CaLa(PO4)F2 [Cc] by HSE06 -> calculated minimum direct energy gap 7.43 eV
CaOs3PtSb12 [R-3] by HSE06 -> calculated minimum direct energy gap 0.64 eV
2H-tin disulfide by HSE06 -> calculated minimum direct energy gap 2.72 eV; vs measured: smallest direct gap = 2.88 eV (CdI2 type, single crystal, forbidden direct transitions, optical absorption)
GeSb2Te [R-3m] by r2SCAN -> calculated minimum direct energy gap 0.32 eV